Task: estimate the r2SCAN+rVV10 result for a freestanding (100)-oriented antipolar Pbca ZrO2 thin film with a thickness of 6 cation layers (indexed on a 10.1 × 5.3 × 5.1 Å cell, 2×1 cell, bare) (remark: not checked against measurements).
Answer: surface stress along the cell's 10.17 Å edge (positive if tensile) 0.12 N/m, surface stress perpendicular to the cell's 10.17 Å edge (positive if tensile) 2.19 N/m and magnitude of the shear surface stress along the cell's 10.17 Å edge 1.67 N/m